Simulation summary

r2SCAN meta-GGA run on orthorhombic La₅Sb₄Te (Immm), (010) surface (remark: on (010), next to La) finished: r2SCAN activation energy for dissociation of adsorbed CO₂ = 1.28 eV, r2SCAN E_act for surface dissociation of CO₂ (gas-phase initial state) = 0.137 eV, DFT-r2SCAN energy of side-by-side CO₂ dissociation products = -0.50 eV, r2SCAN transition-state energy for CO₂ dissociation = 0.14 eV